Calculated properties

Crystal; System; Functional; Remark; Zn 1s binding energy shift in the initial-state approximation, relative to the Zn mean in the pristine film [eV]; Defect-induced initial-state shift in the Zn 1s binding energy of the same atom [eV]
amorphous Ga-Zn oxide (Ga:Zn = 1:1); "Zn atom (bonded to 3 O and 1 H; to 4 O without the defect; 1.75 Å from the defect) at interstitial H (charge -1; as H on metal; nearest metals Ga at 1.6 Å, Zn at 1.7 Å, Zn at 2.7 Å, Ga at 2.7 Å and Ga at 3.2 Å)"; DFT-r2SCAN; "not checked against measurements; a learned potential made the glass; usually not the lowest form at this charge; includes a lasting rearrangement of the glass; without the cell's charged background, about 0.2 eV higher per unit of positive charge; with the core hole its sign may differ"; 0.34; 0.31
a-InZnO (In:Zn = 1:3); "Zn atom (with a share of the trapped electrons; neighbours O at 1.98, 2.01 and 2.08 Å; nearest metal In at 2.68 Å; 1.86 Å from the defect) at an O vacancy holding one H (charge -1; as H on metal; the missing O was bonded to 1 In and 3 Zn; nearest metals Zn at 1.9 Å, Zn at 2.0 Å, Zn at 2.1 Å, In at 2.2 Å and Zn at 3.1 Å)"; DFT-r2SCAN; "not checked against measurements; a learned potential made the glass; it may ionize in a larger cell; metals trap two of the electrons, and in HSE06 such forms are almost never as stable as charge +1; without the cell's charged background, about 0.2 eV higher per unit of positive charge; with the core hole its sign may differ"; 0.58; 0.42
a-GaZnO (Ga:Zn = 1:5); "Zn atom (bonded to 4 O; 3.09 Å from the defect) at interstitial H (charge -1; as a hydroxyl; nearest metals Zn at 2.4 Å, Ga at 2.4 Å, Zn at 2.5 Å, Zn at 2.7 Å and Zn at 2.7 Å)"; DFT-r2SCAN; "not checked against measurements; a learned potential made the glass; metals trap two of the electrons, and in HSE06 such forms are almost never as stable as charge +1; includes a lasting rearrangement of the glass; without the cell's charged background, about 0.2 eV higher per unit of positive charge; with the core hole its sign may differ"; 0.37; -0.04
a-InZnO (In:Zn = 1:2); "Zn atom (with a share of the trapped electrons; neighbours O at 1.96, 1.99 and 2.02 Å; nearest metal Zn at 2.49 Å; 4.01 Å from the defect) at interstitial H (charge -1; as a hydroxyl; nearest metals Zn at 2.5 Å, Zn at 2.6 Å, Zn at 2.6 Å, In at 2.7 Å and In at 2.7 Å)"; DFT-r2SCAN; "not checked against measurements; a learned potential made the glass; it may ionize in a larger cell; metals trap two of the electrons, and in HSE06 such forms are almost never as stable as charge +1; includes a lasting rearrangement of the glass; without the cell's charged background, about 0.2 eV higher per unit of positive charge; with the core hole its sign may differ"; 0.71; 0.56
a-GaZnO (Ga:Zn = 1:2); "Zn atom (bonded to 4 O; 3.84 Å from the defect) at an O vacancy holding two H (charge 0; as two H on metals; the missing O was bonded to 1 Ga and 3 Zn; nearest metals Ga at 1.7 Å, Zn at 2.2 Å, Zn at 2.4 Å, Zn at 2.5 Å and Zn at 3.3 Å)"; DFT-r2SCAN; "not checked against measurements; a learned potential made the glass; includes a lasting rearrangement of the glass; with the core hole its sign may differ"; 0.07; -0.03
a-InZnO (In:Zn = 1:1); "Zn atom (bonded to 4 O; 3.33 Å from the defect) at an O vacancy with one H 2.0 Å away (charge -1; as H on metal; the missing O was bonded to 3 In and 1 Zn; the metals nearest to the vacant site are Zn at 1.5 Å, In at 2.0 Å, In at 2.3 Å, In at 2.8 Å and In at 3.0 Å)"; DFT-r2SCAN; "not checked against measurements; a learned potential made the glass; it may ionize in a larger cell; metals trap two of the electrons, and in HSE06 such forms are almost never as stable as charge +1; without the cell's charged background, about 0.2 eV higher per unit of positive charge; with the core hole its sign may differ"; 0.16; -0.05